Computed values

formula  symmetry  case  theory  result
Sn4CGe3  P3m1  -  DFT-PBEsol  formation energy 0.43 eV/atom
Mg2Zn2S3Se  Pm  +0.8% uniaxial strain along [010]  r2SCAN0  theoretical smallest direct gap 4.432 eV
FeCoB2  Imm2  at the lattice parameters of FeRuB2  MACE-MPA-0 (machine-learned potential)  lowest optical phonon at the zone centre (negative if imaginary) 174.4 cm⁻¹
Na2LaBiS4  P2/m  ε_[100] = +1.5%, uniaxial  DFT-HSE06  theoretical smallest direct gap 2.858 eV